{"compound": "MgO", "space_group": "Fm-3m", "system": "B on Mg's site next to Sc on Mg's site, charge +2, atom: Sc with 6 O at 2.05 to 2.17 Å, part of the defect", "method": "r2SCAN", "ground-state q_Bader(Sc) [e]": 2.02}